- TiO2-II (space group Pbcn), Y substituting for Ti, 1 in 8: r2SCAN+D3(BJ)-ATM substitution energy 1.8 eV